DFT results

Sc32RuBi15Sb16 in Pm-3m / r2SCAN+rVV10 / bulk modulus 70 GPa